Computed values

When zincblende AlAs is calculated with diffusion Monte Carlo on cohesion (with LDA's fixed nodes, against r2SCAN), the DMC correction to the cohesive energy is -0.03 eV atom⁻¹. When As1 Ca1 Na1 O4 (Pnma) is calculated with diffusion Monte Carlo on cohesion (with LDA's fixed nodes, against r2SCAN), the DMC correction to the cohesive energy is -0.02 eV atom⁻¹. We ran diffusion Monte Carlo on cohesion (with LDA's fixed nodes, against r2SCAN) on Br3 Na1 Sr1 (R-3) and found that its DMC correction to the cohesive energy is 0.07 eV atom⁻¹. We ran diffusion Monte Carlo on cohesion (with LDA's fixed nodes, against r2SCAN) on Ba2 S4 Si1 (Pnma) and found that its DMC correction to the cohesive energy is -0.03 eV atom⁻¹. We ran diffusion Monte Carlo on cohesion (with LDA's fixed nodes, against r2SCAN) on Al1 C1 N1 Si1 (Pmn2_1) and found that its DMC correction to the cohesive energy is 0.02 eV atom⁻¹. When chalcopyrite MgSiP2 (I-42d) is calculated with diffusion Monte Carlo on cohesion (with LDA's fixed nodes, against r2SCAN), the DMC correction to the cohesive energy is -0.05 eV atom⁻¹. We ran diffusion Monte Carlo on cohesion (with LDA's fixed nodes, against r2SCAN+rVV10) on rocksalt MgS and found that its DMC correction to the cohesive energy is -0.22 eV atom⁻¹. We ran diffusion Monte Carlo on cohesion (with LDA's fixed nodes, against r2SCAN) on As2 Ca1 Mg2 (P-3m1) and found that its DMC correction to the cohesive energy is -0.10 eV atom⁻¹. We ran diffusion Monte Carlo on cohesion (with LDA's fixed nodes, against r2SCAN+rVV10) on white P (P-1) and found that its DMC correction to the cohesive energy is -0.18 eV atom⁻¹. We ran diffusion Monte Carlo on cohesion (with LDA's fixed nodes, against r2SCAN) on I2 Sr1 (Pnma) and found that its DMC correction to the cohesive energy is 0.09 eV atom⁻¹. When CaMgSiO4 olivine is calculated with diffusion Monte Carlo on cohesion (with LDA's fixed nodes, against r2SCAN), the DMC correction to the cohesive energy is -0.01 eV atom⁻¹. We ran diffusion Monte Carlo on cohesion (with LDA's fixed nodes, against r2SCAN) on matlockite-type BaBrF (P4/nmm) and found that its DMC correction to the cohesive energy is 0.02 eV atom⁻¹. We ran diffusion Monte Carlo on cohesion (with LDA's fixed nodes, against r2SCAN+rVV10) on double perovskite NaCa2IO6 and found that its DMC correction to the cohesive energy is -0.23 eV atom⁻¹. When Ca3AsN (Pm-3m) is calculated with diffusion Monte Carlo on cohesion (with LDA's fixed nodes, against r2SCAN), the DMC correction to the cohesive energy is -0.23 eV atom⁻¹. We ran diffusion Monte Carlo on cohesion (with LDA's fixed nodes, against r2SCAN) on AsTeSe2 (P1) and found that its DMC correction to the cohesive energy is -0.02 eV atom⁻¹. When Ca1 H2 S2 (Pnnm) is calculated with diffusion Monte Carlo on cohesion (with LDA's fixed nodes, against r2SCAN), the DMC correction to the cohesive energy is -0.01 eV atom⁻¹. When Rb3BP2 (C2/c) is calculated with diffusion Monte Carlo on cohesion (with LDA's fixed nodes, against r2SCAN), the DMC correction to the cohesive energy is 0.00 eV atom⁻¹. When Li6 O7 Si2 (P-42_1m) is calculated with diffusion Monte Carlo on cohesion (with LDA's fixed nodes, against r2SCAN), the DMC correction to the cohesive energy is 0.03 eV atom⁻¹. We ran diffusion Monte Carlo on cohesion (with LDA's fixed nodes, against r2SCAN+rVV10) on Sb3 Se6 Y1 (P2_1/m) and found that its DMC correction to the cohesive energy is -0.14 eV atom⁻¹. We ran diffusion Monte Carlo on cohesion (with LDA's fixed nodes, against r2SCAN) on B1 Ca3 O3 P1 (P6_3/mmc) and found that its DMC correction to the cohesive energy is -0.16 eV atom⁻¹. We ran diffusion Monte Carlo on cohesion (with LDA's fixed nodes, against r2SCAN+rVV10) on alpha-ZrNI (Pmmn) and found that its DMC correction to the cohesive energy is -0.04 eV atom⁻¹. When Mg2 O4 Si1 (Cmc2_1) is calculated with diffusion Monte Carlo on cohesion (with LDA's fixed nodes, against r2SCAN), the DMC correction to the cohesive energy is -0.03 eV atom⁻¹. We ran diffusion Monte Carlo on cohesion (with LDA's fixed nodes, against r2SCAN) on thortveitite (Sc2Si2O7) (C2/m) and found that its DMC correction to the cohesive energy is -0.01 eV atom⁻¹. When As1 Be1 Ca1 F1 (P4/nmm) is calculated with diffusion Monte Carlo on cohesion (with LDA's fixed nodes, against r2SCAN), the DMC correction to the cohesive energy is -0.20 eV atom⁻¹.